Simulation summary

Q: What does r2SCAN+rVV10 give for a surface Rh atom (bonded to 2 H and 9 Rh; 0.1 Å above the adsorbate-free surface's top heavy atom) beside the adsorbed product of the step SiH3* → SiH2* + H* (earlier: SiH4 dissociates at its bond to H) on bare Rh(111) (coverage 1.01 per nm²) (remark: two H had left the Si atom beforehand, which the equation doesn't show; the product may have lower forms)?
A: The length of the shortest rhodium–hydrogen bond is 1.84 Å, the maximum Rh–H bond length is 1.85 Å, the shortest Rh–Rh bond length is 2.62 Å and the longest Rh–Rh bond length is 2.74 Å.